Simulation summary

Compound  Symmetry  Case  Method  Mean outward NN displacement Δr around the defect [Å]  Largest displacement magnitude among host-lattice atoms [Å]
ZrTiSe3Te  Pm  neutral Zr-on-Ti antisite, 24-atom cell  PBE+D3(BJ)  0.093  0.104
ordered PbS$_{0.5}$Se$_{0.5}$  R-3m  neutral S$_{\mathrm{Pb}}$, 28-atom cell  GGA-PBE  0.008  0.446
LiCu3Al4O8  C2  neutral O vacancy (site 1 of 4), 32-atom cell  GGA-PBEsol  -0.196  0.811
cubic double perovskite Ba$_2$MgReO$_6$  -  neutral V$_{\mathrm{Ba}}$, 30-atom cell  GGA-PBE  0.038  0.105
ordered InP$_{0.5}$As$_{0.5}$  P-4m2  neutral V$_{\mathrm{As}}$, 32-atom cell  GGA-PBE  -0.302  0.415
rock-salt AgCl  Fm-3m  neutral Cl vacancy, 32-atom cell  r²SCAN  -0.707  0.707
S1 Se1 W1  P-6m2  neutral S$_{\mathrm{W}}$ (next to 6 S), 24-atom cell  rev-vdW-DF2  0.043  0.073
AlIn3P2As2  Pm  neutral Al-on-In antisite (site 3 of 3), 32-atom cell  GGA-PBEsol  -0.139  0.141
ordered In$_{0.5}$Ga$_{1.5}$O$_3$  R3  neutral V$_{\mathrm{O}}$ (site 2 of 2), 40-atom cell  GGA-PBE  -0.069  0.502
Ge1 Pd1 Pt3 Si3  Pm  neutral V$_{\mathrm{Ge}}$, 32-atom cell  r²SCAN  -0.038  0.139
Ag1 In1 Ti2  P4mm  neutral Ag$_{\mathrm{In}}$, 32-atom cell  LDA  -0.031  0.151
stannite Cu$_2$CdSnS$_4$  I-42m  neutral V$_{\mathrm{Cu}}$, 32-atom cell  GGA-PBEsol  -0.058  0.087
α-SnO  P4/nmm  neutral V$_{\mathrm{O}}$, under -0.75% of biaxial strain in the (001) plane, 32-atom cell  PBE+D3(BJ)  -0.048  0.054
Mo3 Nb1 S8  P-6m2  neutral V$_{\mathrm{Mo}}$ (site 1 of 2), 36-atom cell  PBE+D3(BJ)  0.059  0.109
Zn6SSe5  P3m1  neutral Se vacancy (site 1 of 5), 48-atom cell  GGA-PBEsol  -0.275  0.696
Al3 N5 Y2  R-3m  neutral V$_{\mathrm{Al}}$ (site 1 of 2), 40-atom cell  GGA-PBEsol  0.136  0.150